First-principles data

Within DFT (r2SCAN), the As_Ga–Si_Ga complex in gallium monoarsenide (charge +1, atom: Ga with 4 As at 2.43 to 2.49 Å, 4.0 Å from the defect) is found to have a QTAIM atomic charge of Ga in the ground state of 0.67 e and a Δq_Bader(Ga) relative to the pristine bulk of 0.00 e. Within r2SCAN on r2SCAN+rVV10 geometries, a surface Ga atom (bonded to 3 N, and to Cl of the adsorbate; level with the adsorbate-free surface's top heavy atom; one of 2 alike) beside intact adsorbed TiCl4 on clean (101̄0) surface of GaN (surface coverage 1.01 nm⁻²) (remark: partly dissociated, with a bond stretched by over 18%) is found to have an atoms-in-molecules (AIM) charge on Ga in the ground state of 1.59 e and a Q_Bader of Ga (final state, incl. core-hole charge) of 1.89 e. Within DFT (r2SCAN), Ga migration by the interstitial mechanism in Ni3Si in Pm-3m is found to have a q_Bader(Ga) at the transition state of 0.13 e, a μ(Ga) at the transition state of 0 μB, a saddle-point relaxation volume of 23.8 Å³, a minimum Ga-Ni distance at the transition state of 2.12 angstrom and a minimum Ga-Si distance at the transition state of 2.31 angstrom. Within r2SCAN on r2SCAN+rVV10 geometries, a surface Ga atom (bonded to 3 O, and to Cl of the adsorbate; 0.2 Å below the adsorbate-free surface's top heavy atom; one of 2 alike) beside reacted AlCl3 (split into AlCl2 (on Ga and O) and Cl (on Ga)) on clean β-Ga₂O₃(010) surface (surface coverage 0.73 nm⁻²) (remark: the surface is metastable, as it has a lower form; other products may be lower) is found to have an atoms-in-molecules (AIM) charge on Ga in the ground state of 1.82 e, a Q_Bader of Ga (final state, incl. core-hole charge) of 2.19 e and an initial-state Ga 2p3/2 CLS range over like atoms (max − min) of 0.12 eV. Within DFT (r2SCAN), the Si_Ga–V_P complex in gallium monophosphide (q = 0) (remark: the vacancy's electrons may be shared out unevenly) is found to have a ⟨q_Bader⟩ over 2 Ga atoms at 2.6 Å from the defect centre of 0.56 e, a QTAIM charge of a single P atom 2.9 Å away from the defect centre of -0.95 e, a ⟨q_Bader⟩ over 2 P atoms at 3.0 Å from the defect centre of -0.97 e, a QTAIM charge of a single Ga atom 3.2 Å away from the defect centre of 0.74 e, a ⟨q_Bader⟩ over 2 P atoms at 3.7 Å from the defect centre of -0.78 e and a ⟨q_Bader⟩ over 5 Ga atoms at 4.0 Å from the defect centre of 0.80 e. Ga migration by the vacancy mechanism in WC in P-6m2 (on W's site, paired with a vacancy of W) was studied in DFT (r2SCAN), where its q_Bader(Ga) at the transition state equals 1.16 e, its μ(Ga) at the transition state equals 0 μB, its saddle-point relaxation volume equals 1.4 Å³, its minimum Ga-C distance at the transition state equals 2.22 angstrom and its minimum Ga-W distance at the transition state equals 2.77 angstrom. Within r2SCAN on r2SCAN+rVV10 geometries, a surface Ga atom (bonded to 4 O; 4.7 Å below the adsorbate-free surface's top heavy atom) beside the adsorbed product of the step O-H* + O-AlMeCl* → (O)2AlCl* + CH4 (earlier: AlMe2Cl monomer binds at O-H and loses Me as CH4) on amorphous InGaZnO₄ with a surface OH density of 6.9 nm⁻² (surface coverage 0.86 nm⁻²) (remark: one small patch, and a learned potential made the glass; the surface is metastable, as it has a lower form; the product may have lower forms) is found to have an atoms-in-molecules (AIM) charge on Ga in the ground state of 1.90 e and a Q_Bader of Ga (final state, incl. core-hole charge) of 2.28 e. Within DFT (r2SCAN), the Ga_N defect in AlN₂Ti in I4₁/amd, #141 (atomically ordered alloy) is found to have a Bader charge on Ga of -1.88 e, an atomic magnetic moment of gallium of 0 μB, a V_rel of 15.8 Å³, a shortest gallium-aluminum distance of 2.23 angstrom and a shortest gallium-titanium distance of 2.23 angstrom. Ga migration by the vacancy mechanism in Ti2AlN in P63/mmc (on Al's site, paired with a vacancy of Al) was studied in DFT (r2SCAN), where its Bader charge on Ga in the most stable configuration equals -1.26 e, its magnetic moment of the gallium atom in the minimum-energy configuration equals 0.01 μB, its ground-state relaxation volume equals -0.8 Å³, its d_min(Ga-Ti) in the lowest-energy configuration equals 2.78 angstrom and its d_min(Ga-Al) in the lowest-energy configuration equals 2.95 angstrom. A Ga atom (bonded to 3 Cl, and to Co of the surface) of intact adsorbed GaCl3 on bare CoSi₂(111) slab whose topmost trilayer is Si–Co–Si (surface coverage 0.91 nm⁻²) was studied in r2SCAN on r2SCAN+rVV10 geometries (remark: partly dissociated, with a bond stretched by over 18%; at best metastable, as a reacted form is lower), where its atoms-in-molecules (AIM) charge on Ga in the ground state equals 1.07 e, its Q_Bader of Ga (final state, incl. core-hole charge) equals 1.12 e and its increase in the adsorbate's Bader electron population with the core hole (an overestimate of the charge transfer) equals 0.85. Within DFT (r2SCAN), Ga interstitial in a-W₅₀Si₂₀N₃₀ (optimized from starting points in the largest free-volume pockets, avg. over sites) (remark: a learned potential made the glass) is found to have a Bader charge of Ga at the transition state of the easiest hop of 0.29 e, a volume of the Bader basin of Ga at the easiest hop's saddle of 13.3 Å³, a local magnetic moment of Ga at the transition state of the lowest-barrier jump of 0 μB and a nearest-neighbour distance of Ga at the saddle point of the lowest-barrier hop of 2.18 angstrom. Ga migration by the vacancy mechanism in W2C in P-31m (on W's site, paired with a vacancy of W) was studied in DFT (r2SCAN), where its q_Bader(Ga) at the transition state equals 0.57 e, its μ(Ga) at the transition state equals 0 μB, its saddle-point relaxation volume equals -3.5 Å³, its minimum Ga-C distance at the transition state equals 2.13 angstrom and its minimum Ga-W distance at the transition state equals 2.60 angstrom.